Simulation summary

At the HSE06+D3 level, a lutetium substitutional on antimony in tetradymite-type Sb₂SeTe₂ (1 of 14 replaced) shows a cell length a of 4.178 Å, a lattice constant c of 30.42 Å, an average of the 6 shortest interatomic distances from the doping site of 2.927 Å and a relative change in mean atomic volume of 0.582 %.
According to hybrid DFT (HSE06), the neutral lutetium vacancy ($\mathrm{V_{Lu}}$) (site 1 of 3) in orthorhombic Lu$_5$Sn$_3$O in No. 69 (36-atom cell, from the pure elements) (remark: doubtful: it includes the strain energy of another functional's geometry) has a defect formation enthalpy ΔH$_f$ of 1.8 eV.
According to DFT (PBEsol), the (101) surface plane of tetragonal Hf$_4$SiP in No. 124 (10.1 Å film) has a surface energy σ of 2.3 J/m2.
At the MACE-MPA-0 (machine-learned potential) level, the (11-20) surface of Ca4Ag2ZnGa in R-3m (10.3 Å film) shows a surface energy σ of 0.6 J/m2.
According to DFT (LDA), the (100) surface of IrIn2O6 in Pnnm (10.0 Å film) has a work function Φ of 6.6 eV.
According to GAM, an antimony atom occupying a tellurium lattice site ($\mathrm{Sb_{Te}}$) in a sheet of ZrTeHI (1 in 9) (remark: doubtful) has a work function Φ of 4.1 eV.
According to HSE06+D3(BJ), a titanium atom occupying a niobium lattice site ($\mathrm{Ti_{Nb}}$) in monoclinic NbVO$_5$ in No. 12 (1 in 6) has a calculated highest occupied to lowest unoccupied eigenvalue gap of 2.216 eV, a total spin magnetic moment of the cell of 1 μ_B and a max. atomic spin moment m$_s$ of 0.710 μ_B.
According to DFT (PBEsol), cubic HfFeRhAl in No. 216 has a VRH Poisson's ratio of 0.271, a longitudinal wave velocity of the polycrystalline aggregate of 5.697 km s⁻¹, a polycrystalline shear wave velocity of 3.193 km s⁻¹ and a θ$_D$^el of 437.5 K.
According to r2SCAN+SOC, a potassium atom occupying a strontium lattice site ($\mathrm{K_{Sr}}$) in rhombohedral SrMgPdZn in No. 160 (1 in 13) has a density of states N(E) averaged over approximately E$_F$ ± 0.4 eV of 0.468 states/eV per atom.
At the mBEEF level, trigonal Ba$_3$Sc$_2$BiO$_9$ in No. 164 shows a density of states N(E) averaged over approximately E$_F$ ± 0.4 eV of 0.614 states/eV per atom.
At the DFT (r2SCAN) level, L12 YTl$_3$ shows a calculated VBM–CBM gap of 0.0 eV. As measured, it has a band gap of 0 eV (L1_2, a metal, no gap).
At the HSE06+D3(BJ) level, monoclinic Nb$_4$TeSe$_3$S$_4$ in No. 6 (remark: doubtful: it includes the strain energy of another functional's geometry) shows an energy relative to the composition-weighted average of NbSeS and NbTeS in their R3m forms of -5.124 meV/atom.
According to r2SCAN+rVV10, tetragonal Ru$_2$CoCuAl$_2$ in No. 123 has a calculated VBM–CBM gap of 0.0 eV.
According to DFT (PBEsol), a gallium atom occupying a nickel lattice site ($\mathrm{Ga_{Ni}}$) in rhombohedral Ni$_3$Pb$_2$S$_2$ in No. 166 (1 in 12) (remark: doubtful) has a substitution energy E$_{sub}$ of 1.1 eV.
At the GAM level, a silicon atom occupying a nitrogen lattice site ($\mathrm{Si_{N}}$) (site 1 of 8) in rhombohedral ordered Sc$_{0.5}$In$_{0.5}$N in No. 160 (1 in 24) (remark: doubtful) shows a total spin magnetic moment of the cell of 0.359 μ_B and a max. atomic spin moment m$_s$ of 0.064 μ_B.
According to DFT (PBEsol), the neutral nitrogen vacancy ($\mathrm{V_{N}}$) (site 4 of 5) in rhombohedral Sc$_2$GaAl$_2$N$_5$ in No. 160 (40-atom cell, from the pure elements) has a defect formation enthalpy ΔH$_f$ of 4.0 eV.
At the PET-OMat-S+D3(BJ) (machine-learned potential) level, the (311) surface plane of fluorite calcium fluoride (9.8 Å film) shows a surface energy σ of 1.1 J/m2. When CaF2 (Fm-3m) is measured, the surface energy is 0.45 J/m² (298 K).
According to DFT (PBEsol), cubic Cu$_3$AsS$_4$ in No. 215 has a density of states N(E) averaged over approximately E$_F$ ± 0.4 eV of 0.386 states/eV per atom.
At the hybrid DFT (HSE06) level, CaCuAl in Pnma (remark: doubtful: it includes the strain energy of another functional's geometry) shows a formation energy from the elements of -0.3 eV atom⁻¹.
According to DFT (PBEsol), the (11$\bar{2}$0) surface plane of hexagonal SrAl$_2$As$_2$ in No. 194 (6.0 Å film) has a work function Φ of 4.0 eV.
According to r2SCAN+rVV10+SOC, monoclinic Mo$_2$Re$_2$S$_5$TeSe$_2$ in No. 6 (remark: doubtful: it includes the strain energy of another functional's geometry) has a formation energy from the elements of -0.6 eV atom⁻¹.
At the MACE-MPA-0 (machine-learned potential) level, Ti3Au4 in I4/mmm shows a volume of 17 Å^3/atom.
According to MACE-MPA-0 (machine-learned potential), a cadmium atom occupying a gold lattice site ($\mathrm{Cd_{Au}}$) in cubic Hf$_3$Au$_2$Al in No. 227 (1 in 8) has a substitution energy E$_{sub}$ of 1.3 eV.
According to EV93, H substituting for O (next to 1 In and 2 Ta) in wolframite InTaO4 in P2/c (3.12% H) has a total spin magnetic moment of the cell of 0.995 μ_B and a max. atomic spin moment m$_s$ of 0.286 μ_B.